Computed values

formula; case; method; remark; enthalpy of reaction at 298 K [eV]
reaction Rh(EtCp)(chd)(g) + 2 chd(g) → Rh(s) + 3 C6H6(g) + 7/2 C2H2(g) + 4 H2(g); chd: 1,3-cyclohexadiene; ωB97M(2) with measured sublimation enthalpies; the same calculation in ωB97M-V missed its lab check; 7.32